Computed values

Within r²SCAN, ordered Na2AgSb0.5P0.5 [Amm2, #38] is found to have an average Na Bader charge of 0.82 e, an average Ag Bader charge of -0.31 e, an average Sb Bader charge of -1.30 e and an average P Bader charge of -1.33 e.
Within r2SCAN+rVV10, Ba2PaSe2S2 [I4/mmm, #139] is found to have a shortest Pa–S bond length of 2.61 Å, a shortest Pa–Se bond length of 2.79 Å and a shortest Ba–Se bond length of 3.19 Å.
Pr2Ir3Ge5 [Ibam, #72] was studied in r²SCAN, where its electronic density of states N(E_F) with SO coupling equals 0.31 per eV per atom.
HfVMo [Imma, #74] was studied in r²SCAN, where its ρλ along the worst axis equals 13.3 ×10⁻¹⁶ Ω m².
Y2Mg2Ag [I4/mmm, #139] was studied in r²SCAN, where its N(E_F) equals 0.55 per eV per atom.
RbBiCrCl6 [C2, #5] was studied in r2SCAN+U+rVV10, where its hull distance equals 51 meV per atom, its density ρ equals 3.29 g/cm3 and its formation energy with SOC equals -1.412 eV/atom.
CaCuCrS3 [P21/m, #11] was studied in r²SCAN, where its electron effective mass m* equals 2.50 m_e.
Within r²SCAN, Pa2O2Se [P-3m1] is found to have a selenium 4p occupation number per atom of 4.2 and a selenium 4p band centre (filled states only, Fermi level at zero) of -4.85 eV.
K2Mg2TeO6 [C2/m, #12] was studied in r²SCAN, where its DOS effective mass m_d* of the conduction band equals 0.52 m_e, its N_c at room temperature equals 9.4e+18 per cm³, its E_CB2 − E_CB1 equals 2.66 eV, its hole mass equals 5.0 m_e, its hole DOS effective mass equals 4.7 m_e and its effective valence band density of states (300 K) equals 2.6e+20 per cm³.
Within r²SCAN, Ti3SiN4 [Pm-3m] is found to have a shear modulus of elasticity of 126 GPa, a modulus of elasticity of 323 GPa, a Poisson ratio (ν) of 0.28, a density ρ of 5.00 g/cm3, a bulk modulus of 248 GPa and a universal elastic anisotropy index of 0.45.
Within r²SCAN, PrNi2P2 [I4/mmm] is found to have a mean Bader basin volume V_Bader of Pr of 18.1 Å3, a mean Bader basin volume V_Bader of Ni of 11.6 Å3 and a mean Bader basin volume V_Bader of P of 16.9 Å3.
V5Mn4Co [P4/mmm, #123] was studied in r²SCAN, where its average V Bader charge equals 0.68 e, its average Mn Bader charge equals -0.61 e and its average Co Bader charge equals -0.98 e.
AgInF4 [P21/c, #14] was studied in HSE06, where its theoretical electronic band gap equals 2.7 eV.
Within r²SCAN, HfNiRhAu [Pmmm, #47] is found to have an average Hf Bader charge of 1.80 e, an average Ni Bader charge of -0.19 e, an average Rh Bader charge of -0.71 e and an average Au Bader charge of -0.90 e.
Ba2In2O5 [Pmm2] was studied in r2SCAN shifted to the HSE06 gap, where its theoretical blueshift of the absorption onset from the bandgap equals 1.02 eV, its direct-transition absorption onset at α = 10 × 10⁴ cm⁻¹ equals 3.37 eV, its direct absorption coefficient at 589 nm equals 0.00 per μm and its ideal PCE at 0.5 μm absorber thickness (direct transitions only) equals 7.2 %.
Within r2SCAN+rVV10, Bi2CuScSe5 [Cmc21, #36] is found to have a Sc quadrupolar coupling constant C_Q (absolute value) of 4.20 MHz and a Sc NQR frequency ν_NQR (highest line) of 0.877 MHz.
Within r2SCAN+rVV10, BaAs2 [P21/c, #14] is found to have a mean Bader basin volume V_Bader of Ba of 28.1 Å3 and a mean Bader basin volume V_Bader of As of 30.7 Å3.
ZnMnO(AsO4) [Pnma, #62] was studied in r2SCAN+U, where its effective valence band density of states (300 K) equals 1.9e+19 per cm³, its energy separation to the next valence band of the same spin equals 0.48 eV and its splitting between the highest spin-up and highest spin-down valence states equals 1.36 eV.
Within r²SCAN, Ca2FeIr2 [Immm, #71] is found to have a ρλ along the worst axis of 48.0 ×10⁻¹⁶ Ω m².
Within r2SCAN+rVV10, MgTc2O8 [P-3m1, #164] is found to have an electron effective mass m* of 4.20 m_e.
Within r2SCAN+rVV10, C11H10ClCuN3O2 [P-1, #2] is found to have a magnetic moment of 0.0 μ_B/atom.
LiTlThCl6 [P-31c, #163] was studied in r2SCAN+rVV10, where its theoretical electronic band gap equals 4.3 eV.
LaHfPt2Al [I-4m2, #119] was studied in r²SCAN, where its ε_1 at 633 nm equals -4.6 and its imaginary permittivity ε″ at 633 nm equals 14.
C6H12MnO14P2 [P-1, #2] was studied in r2SCAN+U+rVV10, where its mean Bader basin volume V_Bader of Mn equals 10.1 Å3, its mean Bader basin volume V_Bader of H equals 2.9 Å3, its mean Bader basin volume V_Bader of C equals 8.5 Å3, its mean Bader basin volume V_Bader of P equals 2.9 Å3 and its mean Bader basin volume V_Bader of O equals 15.9 Å3.